Simulation summary

[DFT (r2SCAN)] cubic Sc2O3, aluminum-hydrogen pair (Al_Sc–H_i), minimum-energy configuration at every charge state (remark: not checked against measurements): relaxation volume (charge +1, Fermi level at the valence band top) = -5.7 Å³, relaxation volume (charge +1, Fermi level at the conduction band bottom) = -4.4 Å³, slope of the formation energy with tensile biaxial strain in the (001) plane (charge +1, Fermi level at the valence band top, minimum over orientations) = 47 meV/%, slope of the formation energy with tensile biaxial strain in the (001) plane (charge +1, Fermi level at the valence band top, maximum over orientations) = 107 meV/%, slope of the formation energy with tensile strain under uniaxial stress along [110] (charge +1, Fermi level at the valence band top, minimum over orientations) = 4 meV/%, slope of the formation energy with tensile strain under uniaxial stress along [110] (charge +1, Fermi level at the valence band top, maximum over orientations) = 47 meV/%
[DFT (r2SCAN)] Ru (space group P63/mmc), argon interstitial (Ar_i), lowest-energy site, Ar coordinated by 4 Ru (remark: rough, from a coarse k-mesh): relaxation volume = 23.3 Å³
[hybrid DFT (HSE06)] monoclinic ZrO2, fluorine-titanium pair (FO–TiZr), minimum-energy configuration at every charge state (remark: not checked against measurements): relaxation volume (charge -1, Fermi level at the valence band top) = 0.5 Å³, relaxation volume (charge -1, Fermi level at the conduction band bottom) = 1.0 Å³
[DFT (r2SCAN)] rutile SnO2, substitutional technetium impurity at the tin site (TcSn), minimum-energy configuration at every charge state (remark: not checked against measurements): relaxation volume (charge +1, Fermi level at the valence band top) = -4.7 Å³, relaxation volume (charge +1, Fermi level at the conduction band bottom) = 3.9 Å³
[DFT (r2SCAN)] RuAl (space group Pm-3m), P on Al's site near Al on Ru's site: relaxation volume (216-site supercell) = 0.3 Å³, distance from the defect atom to the nearest Ru atom = 2.32 Å, Bader charge of the P defect atom = -0.35 e
[hybrid DFT (HSE06)] zinc-blende GaAs, silicon-vacancy pair (SiAs–VAs), minimum-energy configuration at every charge state: relaxation volume (charge 0) = -9.1 Å³, slope of the formation energy with tensile biaxial strain in the (001) plane (charge 0, minimum over orientations) = 15 meV/%, slope of the formation energy with tensile biaxial strain in the (001) plane (charge 0, maximum over orientations) = 93 meV/%, slope of the formation energy with tensile strain under uniaxial stress along [110] (charge 0, minimum over orientations) = -10 meV/%, slope of the formation energy with tensile strain under uniaxial stress along [110] (charge 0, maximum over orientations) = 101 meV/%
[DD-r2SCAN] zircon-type HfSiO4, yttrium-yttrium pair (YHf–YHf), minimum-energy configuration at every charge state (remark: the pair may not be bound; not checked against measurements): relaxation volume (charge -2, Fermi level at the valence band top) = 18.5 Å³, relaxation volume (charge -2, Fermi level at the conduction band bottom) = 10.8 Å³, slope of the formation energy with tensile biaxial strain in the (001) plane (charge -2, Fermi level at the valence band top) = -378 meV/%, slope of the formation energy with tensile strain under uniaxial stress along [100] (charge -2, Fermi level at the valence band top, minimum over orientations) = -180 meV/%, slope of the formation energy with tensile strain under uniaxial stress along [100] (charge -2, Fermi level at the valence band top, maximum over orientations) = -178 meV/%
[hybrid DFT (HSE06)] cubic BAs (space group F-43m), Ti on B's site, in its lowest form at each charge (remark: not checked against measurements): relaxation volume (charge -1, Fermi level at the valence band top) = 20.7 Å³, relaxation volume (charge -1, Fermi level at the conduction band bottom) = 21.8 Å³, slope of the formation energy with tensile biaxial strain in the (001) plane (charge -1, Fermi level at the valence band top) = -287 meV/%, slope of the formation energy with tensile strain under uniaxial stress along [110] (charge -1, Fermi level at the valence band top) = -141 meV/%
[DFT (r2SCAN)] rutile GeO2, molybdenum interstitial (Mo_i), in the lowest-energy configuration along its migration path (remark: a rival form or path lies close; not checked against measurements): relaxation volume (charge +2, Fermi level at the valence band top) = 31.1 Å³, relaxation volume (charge +2, Fermi level at the conduction band bottom) = 47.6 Å³
[hybrid DFT (HSE06)] diamond cubic Si, gold-chromium pair (Au_Si–Cr_i), minimum-energy configuration at every charge state: relaxation volume (charge 0) = 10.2 Å³, slope of the formation energy with tensile biaxial strain in the (001) plane (charge 0) = -78 meV/%, slope of the formation energy with tensile strain under uniaxial stress along [110] (charge 0, minimum over orientations) = -72 meV/%, slope of the formation energy with tensile strain under uniaxial stress along [110] (charge 0, maximum over orientations) = -2 meV/%
[DD-r2SCAN] rhombohedral LaAlO3 (space group R-3c), calcium-fluorine pair (CaLa–FO), minimum-energy configuration at every charge state (remark: rough, as the host's stress is far from linear; depends on the cell's size; not checked against measurements): relaxation volume (charge 0) = -1.9 Å³, slope of the formation energy with tensile biaxial strain in the (001) plane (charge 0) = 176 meV/%, slope of the formation energy with tensile strain under uniaxial stress along [100] (charge 0, minimum over orientations) = 41 meV/%, slope of the formation energy with tensile strain under uniaxial stress along [100] (charge 0, maximum over orientations) = 42 meV/%
[DD-r2SCAN] Ge-I, cadmium substitutional (CdGe), minimum-energy configuration at every charge state: relaxation volume (charge -1, Fermi level at the valence band top) = 11.1 Å³, relaxation volume (charge -1, Fermi level at the conduction band bottom) = 3.4 Å³, slope of the formation energy with tensile biaxial strain in the (001) plane (charge -1, Fermi level at the valence band top) = -67 meV/%, slope of the formation energy with tensile strain under uniaxial stress along [110] (charge -1, Fermi level at the valence band top, minimum over orientations) = -58 meV/%, slope of the formation energy with tensile strain under uniaxial stress along [110] (charge -1, Fermi level at the valence band top, maximum over orientations) = -8 meV/%
[hybrid DFT (HSE06)] zinc-blende GaSb, beryllium-vacancy pair (BeGa–VSb), minimum-energy configuration at every charge state (remark: not checked against measurements): relaxation volume (charge +2, Fermi level at the valence band top) = 16.8 Å³, relaxation volume (charge +2, Fermi level at the conduction band bottom) = 65.8 Å³, slope of the formation energy with tensile biaxial strain in the (001) plane (charge +2, Fermi level at the valence band top) = -65 meV/%, slope of the formation energy with tensile strain under uniaxial stress along [110] (charge +2, Fermi level at the valence band top, minimum over orientations) = -35 meV/%, slope of the formation energy with tensile strain under uniaxial stress along [110] (charge +2, Fermi level at the valence band top, maximum over orientations) = -28 meV/%
[DFT (r2SCAN)] C (space group Fd-3m), Mg on C's site next to a vacancy of C, in its lowest form at each charge (remark: the spin is unsure): relaxation volume (charge 0) = 6.1 Å³, slope of the formation energy with tensile biaxial strain in the (001) plane (charge 0) = -308 meV/%, slope of the formation energy with tensile strain under uniaxial stress along [110] (charge 0, minimum over orientations) = -190 meV/%, slope of the formation energy with tensile strain under uniaxial stress along [110] (charge 0, maximum over orientations) = -114 meV/%
[DD-r2SCAN] α-Al2O3 (space group R-3c), C on O's site next to interstitial Cu, in its lowest form at each charge (remark: the spin is unsure; not checked against measurements): relaxation volume (charge +1, Fermi level at the valence band top) = 14.7 Å³, relaxation volume (charge +1, Fermi level at the conduction band bottom) = 22.8 Å³
[DFT (r2SCAN)] Mo3Si (space group Pm-3n), N migration by the interstitial mechanism, at the highest saddle for diffusion in three dimensions, N next to 1 Si and 3 Mo (remark: rough, from a coarse k-mesh): relaxation volume = 10.1 Å³
[DD-r2SCAN] wurtzite GaN (space group P63mc), S on N's site next to a vacancy of Ga, in its lowest form at each charge (remark: not checked against measurements): relaxation volume (charge 0) = 9.2 Å³, slope of the formation energy with tensile biaxial strain in the (001) plane (charge 0) = -172 meV/%, slope of the formation energy with tensile strain under uniaxial stress along [100] (charge 0, minimum over orientations) = -73 meV/%, slope of the formation energy with tensile strain under uniaxial stress along [100] (charge 0, maximum over orientations) = -29 meV/%
[DD-r2SCAN] 4H-SiC (space group P63mc), boron-sulfur pair (BC–SC), minimum-energy configuration at every charge state (remark: not checked against measurements): relaxation volume (charge -1, Fermi level at the valence band top) = 16.1 Å³, relaxation volume (charge -1, Fermi level at the conduction band bottom) = 15.7 Å³, slope of the formation energy with tensile biaxial strain in the (001) plane (charge -1, Fermi level at the valence band top) = -425 meV/%, slope of the formation energy with tensile strain under uniaxial stress along [100] (charge -1, Fermi level at the valence band top, minimum over orientations) = -184 meV/%, slope of the formation energy with tensile strain under uniaxial stress along [100] (charge -1, Fermi level at the valence band top, maximum over orientations) = -142 meV/%
[DFT (r2SCAN)] Al6Re (space group Cmcm), nitrogen-vacancy pair (N_i–V_Re) (remark: another form has nearly the same energy): relaxation volume (224-site supercell) = 2.2 Å³, distance from the defect atom to the nearest Al atom = 1.84 Å, distance from the N defect atom to the center of the vacant site = 2.39 Å
[DFT (r2SCAN)] BN (space group F-43m), carbon-oxygen pair (CB–ON), minimum-energy configuration at every charge state (remark: not checked against measurements): relaxation volume (charge -1, Fermi level at the valence band top) = 6.2 Å³, relaxation volume (charge -1, Fermi level at the conduction band bottom) = 5.7 Å³, slope of the formation energy with tensile biaxial strain in the (001) plane (charge -1, Fermi level at the valence band top, minimum over orientations) = -342 meV/%, slope of the formation energy with tensile biaxial strain in the (001) plane (charge -1, Fermi level at the valence band top, maximum over orientations) = -29 meV/%, slope of the formation energy with tensile strain under uniaxial stress along [110] (charge -1, Fermi level at the valence band top, minimum over orientations) = -244 meV/%, slope of the formation energy with tensile strain under uniaxial stress along [110] (charge -1, Fermi level at the valence band top, maximum over orientations) = 71 meV/%
[DFT (r2SCAN)] Ni2Al3 (space group P-3m1), interstitial bromine diffusion, resting configuration: Br on an Ni site, Ni pushed out, highest-energy saddle for in-plane (001) diffusion, Br bonded to 8 Al and 5 Ni (remark: rough, from a coarse k-mesh): relaxation volume = 17.1 Å³
[DFT (r2SCAN)] Pd2Al3 (space group P-3m1), nitrogen interstitial (N_i), with one Pd atom displaced off-site: relaxation volume (180-site supercell) = 1.7 Å³, distance from the defect atom to the nearest Al atom = 1.86 Å, Bader charge of the N defect atom = -2.50 e
[DD-r2SCAN] ZnTe (space group F-43m), vacancy of Zn, in its lowest form at each charge (remark: the spin is unsure; not checked against measurements): relaxation volume (charge 0) = 0.1 Å³, slope of the formation energy with tensile biaxial strain in the (001) plane (charge 0, minimum over orientations) = -33 meV/%, slope of the formation energy with tensile biaxial strain in the (001) plane (charge 0, maximum over orientations) = 66 meV/%, slope of the formation energy with tensile strain under uniaxial stress along [110] (charge 0, minimum over orientations) = -17 meV/%, slope of the formation energy with tensile strain under uniaxial stress along [110] (charge 0, maximum over orientations) = 63 meV/%
[hybrid DFT (HSE06)] β-Si3N4, carbon-hafnium pair (CSi–HfSi), minimum-energy configuration at every charge state (remark: not checked against measurements): relaxation volume (charge 0) = 4.9 Å³, slope of the formation energy with tensile biaxial strain in the (001) plane (charge 0) = -254 meV/%, slope of the formation energy with tensile strain under uniaxial stress along [100] (charge 0, minimum over orientations) = -242 meV/%, slope of the formation energy with tensile strain under uniaxial stress along [100] (charge 0, maximum over orientations) = 38 meV/%
[DFT (r2SCAN)] α-quartz SiO2 (space group P3221), magnesium-nitrogen pair (MgSi–NO), minimum-energy configuration at every charge state (remark: depends on the cell's size; not checked against measurements): relaxation volume (charge +1, Fermi level at the valence band top) = -10.2 Å³, relaxation volume (charge +1, Fermi level at the conduction band bottom) = 4.7 Å³
[DD-r2SCAN] m-HfO2, silicon-tin pair (SiHf–SnHf), minimum-energy configuration at every charge state (remark: not checked against measurements): relaxation volume (charge -2, Fermi level at the valence band top) = 15.7 Å³, relaxation volume (charge -2, Fermi level at the conduction band bottom) = 13.2 Å³, slope of the formation energy with tensile biaxial strain in the (001) plane (charge -2, Fermi level at the valence band top) = -202 meV/%, slope of the formation energy with tensile strain under uniaxial stress along [100] (charge -2, Fermi level at the valence band top) = -242 meV/%
[DD-r2SCAN] beta-Ga2O3 (space group C2/m), zirconium-oxygen pair (Zr_Ga–O_i), minimum-energy configuration at every charge state (remark: not checked against measurements): relaxation volume (charge +1, Fermi level at the valence band top) = 15.2 Å³, relaxation volume (charge +1, Fermi level at the conduction band bottom) = 22.4 Å³, slope of the formation energy with tensile biaxial strain in the (001) plane (charge +1, Fermi level at the valence band top) = -231 meV/%, slope of the formation energy with tensile strain under uniaxial stress along [100] (charge +1, Fermi level at the valence band top) = -30 meV/%
[DFT-PBEsol] theta-TaN (space group P-6m2), vanadium (V, which isn't a vacancy) on Ta's site next to a vacancy of Ta, in the lowest form on its migration path (remark: not checked against measurements): relaxation volume = -7.3 Å³, local moment on the solute = 0.5 μB, change in the total moment from the defect = 0.8 μB
[DFT (r2SCAN)] V2AlC (space group P63/mmc), N migration by the interstitial mechanism, at the highest saddle for diffusion within the (001) plane, N next to 2 Al and 1 V (remark: rough, from a coarse k-mesh): relaxation volume = 5.6 Å³
[DD-r2SCAN] cubic InP (space group F-43m), beryllium-oxygen pair (BeIn–OP), minimum-energy configuration at every charge state: relaxation volume (charge +2, Fermi level at the valence band top) = 15.3 Å³, relaxation volume (charge +2, Fermi level at the conduction band bottom) = 43.4 Å³, slope of the formation energy with tensile biaxial strain in the (001) plane (charge +2, Fermi level at the valence band top, minimum over orientations) = -90 meV/%, slope of the formation energy with tensile biaxial strain in the (001) plane (charge +2, Fermi level at the valence band top, maximum over orientations) = -7 meV/%, slope of the formation energy with tensile strain under uniaxial stress along [110] (charge +2, Fermi level at the valence band top, minimum over orientations) = -58 meV/%, slope of the formation energy with tensile strain under uniaxial stress along [110] (charge +2, Fermi level at the valence band top, maximum over orientations) = 11 meV/%
[hybrid DFT (HSE06)] cubic CaF2, oxygen-oxygen pair (OF–OF), minimum-energy configuration at every charge state (remark: not checked against measurements): relaxation volume (charge 0) = 3.7 Å³, slope of the formation energy with tensile biaxial strain in the (001) plane (charge 0, minimum over orientations) = -124 meV/%, slope of the formation energy with tensile biaxial strain in the (001) plane (charge 0, maximum over orientations) = 19 meV/%, slope of the formation energy with tensile strain under uniaxial stress along [110] (charge 0, minimum over orientations) = -65 meV/%, slope of the formation energy with tensile strain under uniaxial stress along [110] (charge 0, maximum over orientations) = 5 meV/%
[DFT (r2SCAN)] MoSi2 (space group I4/mmm), S trapped at a vacancy of Mo, S next to 5 Si (remark: rough, from a coarse k-mesh): relaxation volume = 7.3 Å³